Computed values

With RPBE, we obtain for pseudomorphic Rh on bare TiC(100) (remark: the same calculation in r2SCAN+rVV10 missed its lab check on wetting) a per-atom energy of deposited monolayer 1 relative to the unstrained bulk metal (negative if the film wets the substrate) of 0.34 eV, a ΔE per atom for adding monolayer 2 from unstrained bulk metal of 0.32 eV, a ΔE per atom for adding monolayer 3 from unstrained bulk metal of 0.16 eV, a difference in surface energy between the 1 ML-covered and clean substrate, film atoms referenced to the bulk metal of 0.59 J/m^2 and a mean adatom binding energy in the first ML, gas-phase atom reference (positive = bound) of 4.64 eV. Calculations on epitaxial Ti strained to the in-plane lattice of Al(110) with r2SCAN+rVV10 (remark: this method missed its lab check on wetting) yield a per-atom energy of deposited monolayer 1 relative to the unstrained bulk metal (negative if the film wets the substrate) of 0.33 eV, a ΔE per atom for adding monolayer 2 from unstrained bulk metal of -0.09 eV, a ΔE per atom for adding monolayer 3 from unstrained bulk metal of 0.08 eV, a difference in surface energy between the 1 ML-covered and clean substrate, film atoms referenced to the bulk metal of 0.48 J/m^2, a mean adatom binding energy in the first ML, gas-phase atom reference (positive = bound) of 4.54 eV and an energy per film atom to move the first monolayer from on top of the substrate to just below its top layer of -1.10 eV. With RPBE, we obtain for epitaxial V strained to the in-plane lattice of Ni(111) (remark: the same calculation in r2SCAN+rVV10 missed its lab check on wetting; the program warned about an electronic state) a per-atom energy of deposited monolayer 1 relative to the unstrained bulk metal (negative if the film wets the substrate) of 0.39 eV, a difference in surface energy between the 1 ML-covered and clean substrate, film atoms referenced to the bulk metal of 1.14 J/m^2 and a mean adatom binding energy in the first ML, gas-phase atom reference (positive = bound) of 4.45 eV. With r2SCAN+rVV10, we obtain for pseudomorphic Hf on clean TaC(100) (remark: this method missed its lab check on wetting) a per-atom energy of deposited monolayer 1 relative to the unstrained bulk metal (negative if the film wets the substrate) of -0.12 eV, a ΔE per atom for adding monolayer 2 from unstrained bulk metal of -0.17 eV, a ΔE per atom for adding monolayer 3 from unstrained bulk metal of 0.13 eV, a difference in surface energy between the 1 ML-covered and clean substrate, film atoms referenced to the bulk metal of -0.20 J/m^2 and a mean adatom binding energy in the first ML, gas-phase atom reference (positive = bound) of 6.81 eV. Calculations on pseudomorphic Fe on Mo(110) with r2SCAN+rVV10 (remark: this method missed its lab check on wetting) yield a per-atom energy of deposited monolayer 1 relative to the unstrained bulk metal (negative if the film wets the substrate) of -0.01 eV, a ΔE per atom for adding monolayer 2 from unstrained bulk metal of 0.02 eV, a ΔE per atom for adding monolayer 3 from unstrained bulk metal of 0.16 eV, a difference in surface energy between the 1 ML-covered and clean substrate, film atoms referenced to the bulk metal of -0.02 J/m^2, a mean adatom binding energy in the first ML, gas-phase atom reference (positive = bound) of 4.89 eV and an energy per film atom to move the first monolayer from on top of the substrate to just below its top layer of 0.46 eV. Calculations on pseudomorphic Au on clean TiN(100) with rev-vdW-DF2 (remark: the same calculation in r2SCAN+rVV10 missed its lab check on wetting) yield a per-atom energy of deposited monolayer 1 relative to the unstrained bulk metal (negative if the film wets the substrate) of 0.34 eV, a ΔE per atom for adding monolayer 2 from unstrained bulk metal of 0.26 eV, a ΔE per atom for adding monolayer 3 from unstrained bulk metal of -0.02 eV, a difference in surface energy between the 1 ML-covered and clean substrate, film atoms referenced to the bulk metal of 0.61 J/m^2 and a mean adatom binding energy in the first ML, gas-phase atom reference (positive = bound) of 3.03 eV. Calculations on epitaxial Fe strained to the in-plane lattice of Ag(110) with GGA-PBEsol (remark: the same calculation in r2SCAN+rVV10 missed its lab check on wetting) yield a per-atom energy of deposited monolayer 1 relative to the unstrained bulk metal (negative if the film wets the substrate) of 1.68 eV, a difference in surface energy between the 1 ML-covered and clean substrate, film atoms referenced to the bulk metal of 2.32 J/m^2, a mean adatom binding energy in the first ML, gas-phase atom reference (positive = bound) of 3.97 eV and an energy per film atom to move the first monolayer from on top of the substrate to just below its top layer of -0.28 eV. Calculations on pseudomorphic Ni on Pd(111) with GGA-PBEsol (remark: the same calculation in r2SCAN+rVV10 missed its lab check on wetting) yield a per-atom energy of deposited monolayer 1 relative to the unstrained bulk metal (negative if the film wets the substrate) of 0.49 eV, a ΔE per atom for adding monolayer 2 from unstrained bulk metal of 0.18 eV, a ΔE per atom for adding monolayer 3 from unstrained bulk metal of 0.30 eV, a difference in surface energy between the 1 ML-covered and clean substrate, film atoms referenced to the bulk metal of 1.20 J/m^2, a mean adatom binding energy in the first ML, gas-phase atom reference (positive = bound) of 4.97 eV and an energy per film atom to move the first monolayer from on top of the substrate to just below its top layer of -0.42 eV. With GGA-PBEsol, we obtain for pseudomorphic Ta on Au(100) (remark: the same calculation in r2SCAN+rVV10 missed its lab check on wetting) a per-atom energy of deposited monolayer 1 relative to the unstrained bulk metal (negative if the film wets the substrate) of 1.07 eV, a ΔE per atom for adding monolayer 2 from unstrained bulk metal of -0.39 eV, a ΔE per atom for adding monolayer 3 from unstrained bulk metal of 0.27 eV, a difference in surface energy between the 1 ML-covered and clean substrate, film atoms referenced to the bulk metal of 2.05 J/m^2, a mean adatom binding energy in the first ML, gas-phase atom reference (positive = bound) of 7.86 eV and an energy per film atom to move the first monolayer from on top of the substrate to just below its top layer of -1.37 eV. Calculations on epitaxial Ni strained to the in-plane lattice of Ta(110) with r2SCAN+rVV10 (remark: this method missed its lab check on wetting) yield a per-atom energy of deposited monolayer 1 relative to the unstrained bulk metal (negative if the film wets the substrate) of -0.23 eV, a ΔE per atom for adding monolayer 2 from unstrained bulk metal of 0.63 eV, a ΔE per atom for adding monolayer 3 from unstrained bulk metal of 0.51 eV, a difference in surface energy between the 1 ML-covered and clean substrate, film atoms referenced to the bulk metal of -0.48 J/m^2, a mean adatom binding energy in the first ML, gas-phase atom reference (positive = bound) of 5.08 eV and an energy per film atom to move the first monolayer from on top of the substrate to just below its top layer of 0.48 eV. With GGA-PBEsol, we obtain for epitaxial Os strained to the in-plane lattice of V(110) (remark: the same calculation in r2SCAN+rVV10 missed its lab check on wetting) a per-atom energy of deposited monolayer 1 relative to the unstrained bulk metal (negative if the film wets the substrate) of -0.09 eV, a ΔE per atom for adding monolayer 2 from unstrained bulk metal of 0.84 eV, a ΔE per atom for adding monolayer 3 from unstrained bulk metal of 0.50 eV, a difference in surface energy between the 1 ML-covered and clean substrate, film atoms referenced to the bulk metal of -0.24 J/m^2, a mean adatom binding energy in the first ML, gas-phase atom reference (positive = bound) of 9.55 eV and an energy per film atom to move the first monolayer from on top of the substrate to just below its top layer of 0.05 eV. With RPBE, we obtain for epitaxial Nb strained to the in-plane lattice of V(100) (remark: the same calculation in r2SCAN+rVV10 missed its lab check on wetting; the slab's magnetism may be an artefact) a per-atom energy of deposited monolayer 1 relative to the unstrained bulk metal (negative if the film wets the substrate) of -0.07 eV, a ΔE per atom for adding monolayer 2 from unstrained bulk metal of 0.41 eV, a ΔE per atom for adding monolayer 3 from unstrained bulk metal of 0.17 eV, a difference in surface energy between the 1 ML-covered and clean substrate, film atoms referenced to the bulk metal of -0.13 J/m^2, a mean adatom binding energy in the first ML, gas-phase atom reference (positive = bound) of 6.46 eV and an energy per film atom to move the first monolayer from on top of the substrate to just below its top layer of 0.52 eV. With r2SCAN+rVV10, we obtain for epitaxial Cu strained to the in-plane lattice of Re(0001) (remark: this method missed its lab check on wetting) a per-atom energy of deposited monolayer 1 relative to the unstrained bulk metal (negative if the film wets the substrate) of -0.08 eV, a ΔE per atom for adding monolayer 2 from unstrained bulk metal of 0.00 eV, a ΔE per atom for adding monolayer 3 from unstrained bulk metal of 0.13 eV, a difference in surface energy between the 1 ML-covered and clean substrate, film atoms referenced to the bulk metal of -0.20 J/m^2, a mean adatom binding energy in the first ML, gas-phase atom reference (positive = bound) of 4.22 eV and an energy per film atom to move the first monolayer from on top of the substrate to just below its top layer of 1.09 eV. Calculations on epitaxial Ru strained to the in-plane lattice of Zn(0001) with rev-vdW-DF2 (remark: the same calculation in r2SCAN+rVV10 missed its lab check on wetting) yield a per-atom energy of deposited monolayer 1 relative to the unstrained bulk metal (negative if the film wets the substrate) of 1.15 eV, a ΔE per atom for adding monolayer 2 from unstrained bulk metal of 0.01 eV, a ΔE per atom for adding monolayer 3 from unstrained bulk metal of -0.04 eV, a difference in surface energy between the 1 ML-covered and clean substrate, film atoms referenced to the bulk metal of 3.09 J/m^2, a mean adatom binding energy in the first ML, gas-phase atom reference (positive = bound) of 6.01 eV and an energy per film atom to move the first monolayer from on top of the substrate to just below its top layer of -0.73 eV. Calculations on pseudomorphic Mg on clean MgO(100) with GGA-PBEsol (remark: the same calculation in r2SCAN+rVV10 missed its lab check on wetting) yield a per-atom energy of deposited monolayer 1 relative to the unstrained bulk metal (negative if the film wets the substrate) of 0.43 eV, a ΔE per atom for adding monolayer 2 from unstrained bulk metal of 0.11 eV, a ΔE per atom for adding monolayer 3 from unstrained bulk metal of 0.06 eV, a difference in surface energy between the 1 ML-covered and clean substrate, film atoms referenced to the bulk metal of 0.78 J/m^2 and a mean adatom binding energy in the first ML, gas-phase atom reference (positive = bound) of 1.28 eV. Calculations on pseudomorphic Cu on Pd(100) with rev-vdW-DF2 (remark: the same calculation in r2SCAN+rVV10 missed its lab check on wetting) yield a per-atom energy of deposited monolayer 1 relative to the unstrained bulk metal (negative if the film wets the substrate) of -0.19 eV, a ΔE per atom for adding monolayer 2 from unstrained bulk metal of -0.01 eV, a difference in surface energy between the 1 ML-covered and clean substrate, film atoms referenced to the bulk metal of -0.39 J/m^2, a mean adatom binding energy in the first ML, gas-phase atom reference (positive = bound) of 3.79 eV and an energy per film atom to move the first monolayer from on top of the substrate to just below its top layer of -0.06 eV.